Calculated properties

Q: What does r²SCAN give for Ag<sub>3</sub>La<sub>2</sub> in Cmcm, no. 63?
A: The total magnetic moment per atom is 0.00 μ_B/atom.

Q: What does r²SCAN give for Co<sub>2</sub>Pt<sub>2</sub>V<sub>3</sub> in Cmmm, no. 65?
A: The Co atomic magnetic moment μ(Co) is -1.48 μB.

Q: What does r²SCAN give for Na3WO4Cl in P4/nmm (at 300 K)?
A: The wavenumber below which modes carry 90% of the heat in a polycrystal with 100 nm grains is 319 cm^-1.

Q: What does r²SCAN give for Al<sub>7</sub>Mn<sub>3</sub>Sc<sub>3</sub>Si<sub>5</sub> in P6<sub>3</sub>/mmc, no. 194 (remark: The state that began with all its spins parallel has moments of quite other sizes, and lies 6.0 meV per spin above this order in r2SCAN, which is far less than in the model. So its spins don't follow the model, and none of these values can be relied on)?
A: The paramagnetic Curie temperature θ<sub>p</sub> is -82 K.

Task: estimate the r²SCAN result for ordered Cd<sub>0.5</sub>Zn<sub>0.5</sub>O in P3m1, no. 156.
Answer: polaronic hole mass 3.0 m_0

Task: estimate the r²SCAN result for CoIrLaSn<sub>2</sub> in P4/nmm, no. 129.
Answer: Co quadrupolar coupling constant C<sub>Q</sub> (absolute value) 14.3 MHz, highest-frequency Co NQR line 2.90 MHz, Ir-site V<sub>zz</sub> 3.37 ×10²¹ V/m², η<sub>Q</sub>(Ir) 0.86, Ir quadrupolar coupling constant C<sub>Q</sub> (absolute value) 66.5 MHz and highest-frequency Ir NQR line 37.1 MHz

Q: What does r²SCAN with HSE06 band edges give for Sn-site Sb (SbSn) in rutile tin dioxide (at the defect's most favorable μ limit) (remark: further charges may be stable)?
A: The midgap formation energy is -1.34 eV.

Task: estimate the r²SCAN result for AsMoNiO in Pmmn, no. 59.
Answer: average Bader volume per Mo atom 12.0 Å³, average Bader volume per Ni atom 11.2 Å³, average Bader volume per As atom 16.1 Å³ and average Bader volume per O atom 8.8 Å³

Task: estimate the HSE06 with spin–orbit coupling result for electron transport in Ag<sub>4</sub>P<sub>2</sub>S<sub>7</sub> in C2/c, no. 15.
Answer: maximum S²σ/τ at 600 K 17 ×10¹⁰ W/(m K² s) and maximum S²σ/τ at 900 K 25 ×10¹⁰ W/(m K² s)

Q: What does r²SCAN give for the 193Ir Mössbauer spectrum of MoIr2Zn in P4/mmm?
A: The quadrupole splitting ΔE<sub>Q</sub> of Ir is 2.41 mm/s, the Ir-site V<sub>zz</sub> is 15.6 ×10²¹ V/m² and the η<sub>Q</sub>(Ir) is 0.00.

Q: What does r²SCAN give for Na<sub>6</sub>O<sub>8</sub>Os in P-1, no. 2?
A: The total magnetic moment per atom is 0.00 μ_B/atom.

Task: estimate the r²SCAN result for RhPd2Pt2 in R-3m.
Answer: Pt-site V<sub>zz</sub> 1.51 ×10²¹ V/m² and η<sub>Q</sub>(Pt) 0.00

Q: What does r²SCAN+U give for AgCoF<sub>6</sub>K<sub>2</sub> in C2/m, no. 12?
A: The total magnetic moment per atom is 0.00 μ_B/atom.

Q: What does r²SCAN with spin–orbit coupling give for CdI2-type vanadium(II) chloride?
A: The V orbital moment for magnetization along [−0.05 −0.10 1] is -0.022 μB and the V orbital moment for magnetization along [0.50 1 0.03] is -0.022 μB.

Task: estimate the r²SCAN result for the GaN/a-Ti<sub>0.8</sub>Y<sub>0.2</sub>O<sub>1.9</sub> interface (remark: a learned potential made the glass).
Answer: ρ (insulator) 3.843 g/cm^3 and electronic dielectric constant of the gate insulator 4.634

Q: What does r²SCAN give for Fe2NiIr in Pmmm?
A: The η<sub>Q</sub>(Fe) is 0.08.

Task: estimate the r²SCAN+U result for Cu<sub>2</sub>MnO<sub>24</sub>P<sub>6</sub>Ti<sub>3</sub> in P1, no. 1.
Answer: net magnetization 0.026 T and spin polarization P at the Fermi energy -95 %

Task: estimate the r²SCAN result for the 197Au nuclear gamma resonance (NGR) spectrum of AuNb<sub>5</sub>Ta<sub>6</sub> in Immm, no. 71.
Answer: quadrupole splitting ΔE<sub>Q</sub> of Au -0.30 mm/s, Au-site V<sub>zz</sub> -2.54 ×10²¹ V/m² and η<sub>Q</sub>(Au) 0.86

Task: estimate the r²SCAN result for Cu$_2$CeLaO$_2$Te$_2$ in Pm, no. 6.
Answer: shortest Ce–O bond length 2.35 Å, shortest La–O bond length 2.40 Å and shortest Cu–Te bond length 2.62 Å

Q: What does r²SCAN give for the 193Ir nuclear gamma resonance (NGR) spectrum of IrRh<sub>2</sub>V<sub>3</sub> in Ima2, no. 46?
A: The quadrupole splitting ΔE<sub>Q</sub> of Ir is 0.63 mm/s, the Ir-site V<sub>zz</sub> is 4.05 ×10²¹ V/m² and the η<sub>Q</sub>(Ir) is 0.17.

Q: What does r²SCAN with spin–orbit coupling give for BaIn<sub>2</sub>O<sub>4</sub> in P2<sub>1</sub>/c, no. 14?
A: The thermopower of the undoped material at 900 K assuming DOS-proportional scattering is -1016 μV K⁻¹.

Q: What does r²SCAN give for In<sub>3</sub>NiPd<sub>12</sub> in P4/mmm, no. 123?
A: The average Bader volume per Ni atom is 11.3 Å³, the average Bader volume per Pd atom is 16.1 Å³ and the average Bader volume per In atom is 14.5 Å³.

Q: What does r²SCAN+rVV10 give for AuSn<sub>3</sub>Te<sub>4</sub> in R3m, no. 160?
A: The Au-site V<sub>zz</sub> is -4.83 ×10²¹ V/m², the η<sub>Q</sub>(Au) is 0.00, the Au quadrupolar coupling constant C<sub>Q</sub> (absolute value) is 63.8 MHz and the highest-frequency Au NQR line is 31.9 MHz.

Task: estimate the r²SCAN result for AuHfZn<sub>2</sub> in Cmcm, no. 63.
Answer: Au quadrupolar coupling constant C<sub>Q</sub> (absolute value) 173 MHz and highest-frequency Au NQR line 94.3 MHz

Task: estimate the r²SCAN result for the 193Ir nuclear gamma resonance (NGR) spectrum of IrRu<sub>2</sub>W in Cmcm, no. 63.
Answer: quadrupole splitting ΔE<sub>Q</sub> of Ir -1.39 mm/s, Ir-site V<sub>zz</sub> -8.96 ×10²¹ V/m² and η<sub>Q</sub>(Ir) 0.21

Q: What does r²SCAN give for Cu2InAlSeS3 in P1?
A: The u<sub>rms</sub>(S) along a at 298 K is 0.094 Å, the rms vibrational amplitude of S in the b direction at 298 K is 0.095 Å and the square root of the c-axis mean-square displacement (MSD) of S at 298 K is 0.096 Å.

Q: What does HSE give for the C–Si complex (CO–SiZr) in m-zirconia (remark: some electrons of Si_Zr(-2) may be the host's own)?
A: The pair binding energy (positive = bound) for Fermi energy at the conduction band edge is 0.03 eV.

Q: What does r²SCAN give for silica in P2<sub>1</sub>/c, no. 14?
A: The polaronic hole mass is 14 m_0.

Q: What does r²SCAN give for the 193Ir Mössbauer spectrum of CaY3Ir in P21/m?
A: The quadrupole splitting ΔE<sub>Q</sub> of Ir is -3.76 mm/s, the Ir-site V<sub>zz</sub> is -23.4 ×10²¹ V/m² and the η<sub>Q</sub>(Ir) is 0.51.

Q: What does r²SCAN+rVV10 give for the 197Au Mössbauer spectrum of Na5AuSb2 in R-3m?
A: The quadrupole splitting ΔE<sub>Q</sub> of Au is -5.55 mm/s, the Au-site V<sub>zz</sub> is -52.4 ×10²¹ V/m² and the η<sub>Q</sub>(Au) is 0.00.

Task: estimate the r²SCAN+rVV10 result for HgI<sub>2</sub>O<sub>2</sub>Sr<sub>2</sub> in C2/m, no. 12.
Answer: Hg quadrupolar coupling constant C<sub>Q</sub> (absolute value) 607 MHz and highest-frequency Hg NQR line 305 MHz

Task: estimate the r²SCAN+rVV10 result for PtSb<sub>2</sub>Y<sub>6</sub> in P-62m, no. 189.
Answer: Pt-site V<sub>zz</sub> 28.2 ×10²¹ V/m² and η<sub>Q</sub>(Pt) 0.00